{"formula": "isolated neutral He–Na diatomic system", "case": "in the lowest electronic state located", "xc": "scalar-relativistic r2SCAN", "energy of the highest occupied orbital at an internuclear distance of 1.2 Å [eV]": -2.69, "energy of the highest occupied orbital at an internuclear distance of 1.3 Å [eV]": -2.68, "energy of the highest occupied orbital at an internuclear distance of 1.4 Å [eV]": -2.68, "energy of the highest occupied orbital at an internuclear distance of 1.5 Å [eV]": -2.69, "energy of the highest occupied orbital at an internuclear distance of 1.6 Å [eV]": -2.70, "energy of the highest occupied orbital at an internuclear distance of 1.8 Å [eV]": -2.74}
{"formula": "dissociative attachment process e + SiH₂FCl → Cl⁻ + SiH₂F in the gas phase", "xc": "CCSD(T)//ωB97X-D3(BJ)", "remark": "not checked against measurements", "thermodynamic threshold (T = 0 K) [eV]": 1.37}
{"formula": "0.5 ML O(3-fold hollow)/Mo(110)-(2×1)", "case": "surface Mo atom (bonded to O and 10 Mo, and to 2 C of the adsorbate; 1.1 Å below the adsorbate-free surface's top heavy atom) beside intact adsorbed C2H4, adsorption density 0.89 nm⁻²", "xc": "r2SCAN+rVV10", "remark": "a bond of the surface opens", "r(Mo-O) [Å]": 2.10, "length of the shortest molybdenum–molybdenum bond [Å]": 2.54, "maximum bond distance r_max(Mo–Mo) [Å]": 3.21, "d_min(Mo_surf–C_ads) [Å]": 2.20, "longest Mo–C(ads) bond length [Å]": 2.40}
{"formula": "amorphous SiO2 with 4.1 OH per nm²", "case": "reaction [C5H13O2Si]* + Ru(chd)(CO)3 → [C5H13O2Si]Ru(chd)(CO)2* + CO (Ru(chd)(CO)3 = tricarbonyl(1,3-cyclohexadiene)ruthenium) at a full inhibitor layer of trimethoxy(propyl)silane (bound by Si(nPr)(OMe)3 + H* → SiC5H13O2* + CH4O; 2.8 per nm²), less one molecule per cell,, 1.45 nm² cell, gas at 10 Pa", "xc": "transition-state theory on rev-vdW-DF2//r2SCAN+rVV10", "remark": "not checked against measurements; an unconfirmed saddle; one patch of a glass that a learned potential made; the separated products may be too high; the slab has a lower form; with estimated vibrations", "log₁₀ of the net reaction rate per surface site (s⁻¹) at 150 °C, side reactions ignored": -17.1, "log₁₀ of the net reaction rate per surface site (s⁻¹) at 250 °C, side reactions ignored": -14.1, "log₁₀ of the net reaction rate per surface site (s⁻¹) at 350 °C, side reactions ignored": -12.1}
{"formula": "monoclinic ScAl₇N₈", "sg": "Cm, no. 8", "case": "W_Sc defect, ordered phase of the alloy", "xc": "r2SCAN with HSE06 band edges", "remark": "spin-orbit coupling matters here, and is left out; less sure for a partly filled d or f shell; an unsure finite-size correction; the host's gap may be too narrow", "triple donor level (+2/+3) above Ev [eV]": 2.03, "triple donor level (+2/+3) below Ec [eV]": 3.31}
{"formula": "isolated neutral Tc–Sn diatomic system", "case": "lowest-energy state found, zero impact parameter, as a function of c.m. collision energy", "xc": "scalar-relativistic ωB97M-V", "remark": "not checked against measurements", "turning-point distance for a collision energy of 1000 eV [Å]": 0.704, "turning-point distance for a collision energy of 3000 eV [Å]": 0.505}
{"formula": "NH₃ on clean InAs(110)", "case": "associative (non-dissociative) adsorption at 0.64 nm⁻²", "xc": "r2SCAN+rVV10", "Bader charge on the adsorbate (net, positive for electron loss) [e]": 0.08, "vacuum-level change caused by the adsorbate [eV]": -0.41}
{"formula": "CH₄ adsorbed on the Al/Co termination of CoAl(110)", "xc": "r2SCAN+rVV10//rev-vdW-DF2", "remark": "the same calculation in rev-vdW-DF2 missed its lab check; the slab's lower magnetic state isn't used", "adsorption energy E_ads (negative = bound) [eV]": -0.13}
{"formula": "Mo((CH3)3CN)(N(CH3)2) adsorbed on Mo/N-terminated β-Mo2N(001)", "xc": "rev-vdW-DF2", "remark": "this method missed its lab check; the program warned about an electronic state", "formation energy relative to Mo(s), CH₄(g), NH₃(g) and H₂(g) [eV]": 2.72}
{"formula": "P replacing Si at the Σ5 (210) symmetric tilt boundary about [001] in fluorite-structured NiSi₂", "case": "most favorable segregation site, 1 solute per 1.30 nm²", "xc": "r2SCAN meta-GGA", "solute-to-nearest-Ni distance for the P solute [Å]": 2.26, "solute-to-nearest-Si distance for the P solute [Å]": 2.32, "net Bader charge of the P solute [e]": -1.25, "volume of the Voronoi polyhedron around the P solute [Å^3]": 16.2}
{"formula": "aqueous cleavage of the Si-H bond of Si(BH3⁻)(SiH3)(OH)-H (a cluster model of silicon with boron) by F⁻", "case": "microsolvated by 3 extra waters, 1 mol/L etchant, associative route, not the most favorable path found", "xc": "PBE0-D3(BJ)/SMD//B3LYP-D4", "remark": "this method missed its lab check; continuum solvation is poor at so high a charge", "ΔG‡ at 25 °C (maximum rise in G from the reactants or any prior minimum) [kJ mol⁻¹]": 110.8}
{"formula": "clean (001) surface of C54-TiSi₂", "case": "reaction Hf(NMe2)4 → C8H23HfN4* + H* (by C-H scission; Hf(NMe2)4 = tetrakis(dimethylamido)hafnium) at a full inhibitor layer of trimethoxy(propyl)silane (bound by Si(nPr)(OMe)3 → SiC5H13O2* + CH3O*; 1.3 per nm²), 1.57 nm² periodic slab model", "xc": "optB88-vdW//r2SCAN+rVV10", "remark": "not checked against measurements; an unconfirmed saddle; the slab has a lower form", "apparent activation energy relative to the separated reactants [eV]": 0.03, "activation energy from the adsorbed state [eV]": 1.05, "TS energy on the inhibited surface relative to that on the uninhibited surface, each at its best site [eV]": 2.33}
{"formula": "gaseous GaCl(PH3)", "case": "name: chloro(phosphine)gallium", "xc": "r2SCAN-D4//ωB97X-D3(BJ)", "remark": "not checked against measurements", "vertical IP [eV]": 8.88, "AIE [eV]": 8.11, "EA_v [eV]": 0.21, "adiabatic EA [eV]": 0.34, "anion VDE [eV]": 0.47}
{"formula": "fluorine-terminated bixbyite-type In₂O₃(111) with a F surface density of 3.4 nm⁻²", "case": "ligand transfer F* + Sn(acac)2 → acac* + SnF(acac), which hands acac to a top In atom (originally bonded to 3 O and 3 F), in-plane supercell area: 1.78 nm2", "xc": "rev-vdW-DF2//r2SCAN+rVV10", "remark": "r2SCAN+rVV10 missed its lab check on barriers; a higher saddle may lie on the way; a lower path may exist; the barrier may be largely the molecule's release from another site; the product has a lower form", "overall activation barrier including product desorption (maximum energy increase from any state to a subsequent one) [eV]": 1.41}
{"formula": "p(2×2)-O/Ir(111) (0.25 ML, fcc hollow)", "case": "C atom (in CHO; bonded to H and O, and to O of the surface) of reacted HCHO (split into CHO (on Ir and O) and H (on Ir)), adsorption density 0.98 nm⁻²", "xc": "r2SCAN on r2SCAN+rVV10 geometries", "remark": "other products may be lower", "net Bader charge of the carbon atom in the ground state [e]": 1.62, "Q_Bader of C (final state, incl. core-hole charge) [e]": 0.40, "increase in the adsorbate's Bader electron population with the core hole (an overestimate of the charge transfer)": 1.32}
{"formula": "heavily germanium-doped β-Ga₂O₃ (C2/m) with dopants occupying 8.33% of the gallium sites (3.2×10²¹ atoms/cm³)", "case": "neutral impurity under periodic boundary conditions, site surrounded by 4 O, site-symmetry group m (Cs), cell held at the undoped r2SCAN lattice, without spin-orbit coupling", "xc": "HSE06 on r2SCAN geometries", "remark": "not checked against measurements; another form is close in energy, and other methods may prefer it", "doped-to-undoped band velocity ratio at the Fermi surface, corrected for supercell band folding": 1.1, "unfolded spectral weight at the Fermi level [%]": 82, "contribution of germanium orbitals to the band on the Fermi surface (FS) [%]": 15, "projected weight of the undoped band on the atom to be replaced, at the Fermi surface [%]": 3.6}
{"formula": "anatase cell of 12 TiO₂ units in which dysprosium replaces 2 of the titanium atoms and 1 oxygen atom is missing", "case": "most stable configuration found, fully relaxed cell", "xc": "r2SCAN+rVV10", "remark": "this method missed its lab check; the rutile cell is partly reconstructed; the rutile cell can't hold a distortion that may lower it; the anatase cell is partly reconstructed; these methods wrongly put other TiO2 phases below rutile", "energy relative to rutile [meV per formula unit]": -50.5}
{"formula": "tetragonal W₅Si₃", "sg": "I4/mcm, no. 140", "case": "off-center Cl_W, 4b sublattice of W", "xc": "r2SCAN + defect scattering theory", "remark": "not checked against measurements; spin-orbit coupling would change it", "Tr(Δρ0)/(3c) (c → 0) [μΩ cm per at.%]": 61.8, "specific residual resistivity along the a axis (dilute limit) [μΩ cm per at.%]": 57.0, "out-of-plane (c-axis) residual resistivity per at.%, dilute limit [μΩ cm per at.%]": 71.4}
{"formula": "bare Ru(0001)", "case": "ordered monolayer of the amine C12H27N (R-NH2 → RNH2*, R = dodecyl), 3.97 molecules per nm², 1 per cell", "xc": "rev-vdW-DF2", "number of gauche defects in the tails [per cell]": 0, "number of adsorbate–surface bonds averaged over the molecules [per molecule]": 1, "N(molecule)–Ru(surface) bond length [Å]": 2.23}
{"formula": "skutterudite BaPt₄Ge₁₂", "case": "DFT-r2SCAN optimised crystal structure", "xc": "r2SCAN + Boltzmann transport with a constant mean free path", "remark": "not checked against measurements", "transverse Lorentz-force magnetoresistance Δρ/ρ (mean over three axes, B × MFP = 100 T nm) [%]": 5.4, "transverse Lorentz-force magnetoresistance Δρ/ρ (mean over three axes, B × MFP = 1000 T nm) [%]": 120, "orbital magnetoresistance with field parallel to current (average of three axes, B times mean free path = 100 T nm) [%]": 2.5, "orbital magnetoresistance with field parallel to current (average of three axes, B times mean free path = 1000 T nm) [%]": 35}
{"formula": "the gas-phase dissociation MgCl(SH) → MgCl + SH", "xc": "r2SCAN-D4//ωB97X-D3(BJ)", "remark": "not checked against measurements", "energy required to break the bond at T = 0 K [eV]": 3.42}
{"formula": "tetragonal TiTaN₂", "sg": "I4₁/amd, no. 141", "case": "Niᵢ defect, ordered phase of the alloy", "xc": "r2SCAN meta-GGA", "remark": "not checked against measurements", "E_sol(Ni) vs. bulk Ni [eV]": 5.54}
{"formula": "amorphous InGaZnO₄ with a low mass density of 5.53 g cm⁻³", "case": "metal atom (of those within 4 Å) whose 1s level changes most at interstitial H (charge +1)", "xc": "HSE06 ΔSCF on r2SCAN geometries", "remark": "not checked against measurements; a learned potential made the glass; without the cell's charged background, about 0.2 eV higher per unit of positive charge; some sites aren't minima in HSE06; some sites include a lasting rearrangement of the glass", "ΔEB(Zn 2p) relative to the Zn average in the defect-free film (mean of 11 sites where the atom is Zn) [eV]": 0.32, "lowest Zn 2p chemical shift from the mean zinc binding energy in the defect-free film (11 sites where the atom is zinc) [eV]": -0.26, "highest Zn 2p core-level shift among 11 Zn sites, relative to the mean Zn 2p binding energy of the defect-free film [eV]": 0.68}
{"formula": "C", "sg": "Fd-3m", "case": "interstitial N, charge -1, no free-carrier scattering", "xc": "PBEsol (partly with r2SCAN force constants) + T-matrix and Boltzmann transport", "remark": "the same calculation in r2SCAN missed its lab check on dopants that give free carriers; from a small supercell, whose images affect the defect strongly", "phonon thermal conductivity at 300 K and a defect density of 1 × 10¹⁷ cm⁻³ [W/(m·K)]": 2310, "phonon thermal conductivity at 300 K and a defect density of 1 × 10¹⁸ cm⁻³ [W/(m·K)]": 2230, "phonon thermal conductivity at 300 K and a defect density of 1 × 10¹⁹ cm⁻³ [W/(m·K)]": 1770, "phonon thermal conductivity at 300 K and a defect density of 1 × 10²⁰ cm⁻³ [W/(m·K)]": 889, "κL at 300 K with 1 × 10²¹ defects/cm³ [W/(m·K)]": 384}